crystal, symmetry, theory, result
rhombohedral Mg2Pd4BiSb, "R-3m, no. 166", DFT-r2SCAN, quadrupole coupling size (Bi) 25.6 MHz; highest NQR line (Bi) 4.26 MHz; field gradient Vzz (Sb) -2.06 ×10²¹ V/m²; field gradient's asymmetry (Sb) 0.00; quadrupole coupling size (Sb) 27.0 MHz; highest NQR line (Sb) 8.11 MHz
monoclinic KEuGeS4, "P21, no. 4", r2SCAN+rVV10, quadrupole coupling size (Ge) 12.7 MHz; highest NQR line (Ge) 2.05 MHz
orthorhombic TiGeTe4, "Cmc21, no. 36", r2SCAN+rVV10, quadrupole coupling size (Ge) 52.0 MHz; highest NQR line (Ge) 8.57 MHz
trigonal SrZn2As2, "P-3m1, no. 164", DFT-r2SCAN, quadrupole coupling size (Zn) 2.51 MHz; highest NQR line (Zn) 0.752 MHz; field gradient Vzz (As) -2.71 ×10²¹ V/m²; field gradient's asymmetry (As) 0.00; quadrupole coupling size (As) 20.4 MHz; highest NQR line (As) 10.2 MHz
tetragonal Ra3InS4Cl, "I4/mcm, no. 140", r2SCAN+rVV10, quadrupole coupling size (S) 12.9 MHz; highest NQR line (S) 6.50 MHz; field gradient Vzz (Cl) 0.35 ×10²¹ V/m²; field gradient's asymmetry (Cl) 0.00; quadrupole coupling size (Cl) 0.699 MHz; highest NQR line (Cl) 0.349 MHz
orthorhombic CsSrCrF6, "Imma, no. 74", r2SCAN+U, quadrupole coupling size (Sr) 64.9 MHz; highest NQR line (Sr) 10.2 MHz; field gradient Vzz (Cr) 5.63 ×10²¹ V/m²; field gradient's asymmetry (Cr) 0.01; quadrupole coupling size (Cr) 20.4 MHz; highest NQR line (Cr) 10.2 MHz
rhombohedral KAuBr2, "R-3m, no. 166", r2SCAN+rVV10, quadrupole coupling size (Br) 257 MHz; highest NQR line (Br) 129 MHz
CaNiIrGa2, I-4m2, DFT-r2SCAN, quadrupole coupling size (Ni) 1.29 MHz; highest NQR line (Ni) 0.646 MHz; field gradient Vzz (Ga) -4.91 ×10²¹ V/m²; field gradient's asymmetry (Ga) 0.48; quadrupole coupling size (Ga) 20.3 MHz; highest NQR line (Ga) 10.5 MHz
trigonal CsYGeI6, "P312, no. 149", r2SCAN+rVV10, quadrupole coupling size (I) 345 MHz; highest NQR line (I) 95.0 MHz
BaSrYNbO6, F-43m, DFT-r2SCAN, quadrupole coupling size (O) 1.06 MHz; highest NQR line (O) 0.299 MHz
trigonal PdInIrO6, "P-31c, no. 163", DFT-r2SCAN, quadrupole coupling size (O) 6.82 MHz; highest NQR line (O) 2.01 MHz
orthorhombic mercury(II) bromide iodide, "Cmc21, no. 36", r2SCAN+rVV10, quadrupole coupling size (Br) 317 MHz; highest NQR line (Br) 159 MHz